Calculated properties

[HSE06 on r²SCAN geometries] a-In-Ga-O (cation ratio In:Ga = 3:1), In atom (bonded to 6 O at 2.07 to 2.36 Å), melt-quench model no. 8, without defects (remark: such values missed their lab check, which had only other elements; a learned potential made the glass): indium-115 quadrupolar coupling C_Q = 263 MHz
[ωB97M-V//r²SCAN+rVV10] otherwise clean AlN(10-10), reaction Ga(C2H5)3(g) + NH2* → NH(Ga(C2H5)2)* + C2H6(g) (exchange with a surface group; the two bonds swap partners) at a surface Al atom, a neighbouring N bears H, 1.23 nm² cell (remark: not checked against measurements; crowded by its periodic images): activation barrier from the adsorbed state = 2.01 eV, apparent barrier referenced to separated reactants = -0.19 eV, barrier for the back reaction of the adsorbed products = 1.82 eV
[HSE06 on r²SCAN geometries] amorphous In-Ga-Zn oxide (In:Ga:Zn = 2:1:3), In atom (bonded to 6 O; to 5 O without the defect; 3.39 Å from the defect) at an O vacancy (charge +2; the missing O was bonded to 1 Ga and 2 Zn; nearest metals Zn at 2.0 Å, Ga at 2.4 Å, Zn at 2.7 Å, Zn at 2.8 Å and Ga at 3.3 Å) (remark: such values missed their lab check, which had only other elements; a learned potential made the glass; includes a lasting rearrangement of the glass): indium-115 quadrupolar coupling C_Q = -163 MHz
[HSE06 hybrid DFT] monoclinic hafnium oxide (space group #14), Sc(Hf)–Sc(Hf) pair, charge -1, spin 1/2, about C1 symmetry, nucleus: O with 3 Hf at 2.04 to 2.18 Å, 2.71 Å from the atom with the most spin (remark: this charge is never the stable one; the sign means little, as η is near 1): ¹⁷O quadrupole coupling constant = 1.41 MHz, asymmetry parameter η = 0.94
[RPBE//r²SCAN+rVV10] initially bare rutile GeO2(110), after replacing 1.9 O per nm² by 2 F each, 1.07 nm² cell (remark: sensitive to the slab's thickness): shift of the vacuum level from the unmodified surface, relative to the potential deep in the slab = 0.51 eV
[harmonic transition-state theory on RPBE//rev-vdW-DF2] reaction SiH3Cl* → SiH3* + Cl* on Si-terminated PtSi(011) (axes b < a < c) precovered with 6.3 Cl per nm², 1.58 nm² surface supercell (remark: the surface itself rearranges; the reactant is unbound in this method, so this means little): log10 of the forward rate coefficient in s⁻¹ at 200 °C = -18.1, log10 of the forward rate coefficient in s⁻¹ at 300 °C = -12.9, log10 of the forward rate coefficient in s⁻¹ at 400 °C = -9.3
[r²SCAN on HSE06 geometries] tetragonal strontium titanate (space group #140), Ir(Ti) defect, charge +1, spin 1, about C1 symmetry, nucleus: O with 1 Ti at 1.94 Å, 1 Ir at 1.98 Å and 2 Sr at 2.72 to 2.74 Å, 1.98 Å from the atom with the most spin (remark: some of the distortion may be the host's own; in a test radical the isotropic part was over 25% off the all-electron value): ¹⁷O A_iso = -2.44 MHz, anisotropic part b of the ¹⁷O hyperfine interaction (A∥ = a_iso + 2b) = -3.74 MHz
[optB86b-vdW on r²SCAN geometries] TaN (space group P-62m), In migration by the vacancy mechanism, on Ta's site, paired with a vacancy of Ta, rich limits set by the pure elements or spontaneous vacancies, ignoring other compounds (remark: the same calculation in r2SCAN missed its lab check; may not be converged with the cell's size; diffusion in real samples may be far faster): activation energy of diffusion with equilibrium vacancies, Ta-rich = 7.50 eV, activation energy of diffusion with equilibrium vacancies, N-rich = 4.82 eV